DFT results

With r2SCAN+D4, we obtain for a neutral selenium monovacancy (5-fold site) in K2Se5 (C2/m, monoclinic) (28-atom host supercell, K-rich regime) a defect formation energy of -0.39 eV.

Calculations on the Ir6NbTi5 (001) surface (Immm, orthorhombic) (12.2-Å-thick slab) with DFT-HSE06 yield a DOS within ~0.2 eV of EF of 0.546 states/eV per atom.

With DFT-r2SCAN, we obtain for HgCd4S4Se (Imm2, orthorhombic) an atomic volume of 26.2 A^3/atom.

With r2SCAN+SOC, we obtain for the Cd2SrGe2 (100) surface (I4/mmm, tetragonal) (8.9-Å-thick slab) a DOS within ~0.2 eV of EF of 0.428 states/eV per atom.

With rVV10, we obtain for a nanosheet of ScSbSe2Te (Cm, monoclinic) (2 monolayers) (remark: doubtful) an ionisation energy of 4.92 eV.

With HSE12, we obtain for the GaBaLiP2 (100) surface (C2/m, monoclinic) (21.6-Å-thick slab) (remark: doubtful: it includes the strain energy of another functional's geometry) a specific surface energy of 0.93 J m-2.

Calculations on a chromium dopant on a boron site in AgBC4N4 (P-43m, cubic) (1 out of 4) with MS0 yield a computed largest gap near EF of 1.930 eV and a computed HOMO-LUMO energy gap ΔEHL of 0.000 eV.

With HSEsol, we obtain for GaLaSe2 (Pm, monoclinic) a computed largest gap near EF of 0.750 eV and a computed HOMO-LUMO energy gap ΔEHL of 0.750 eV.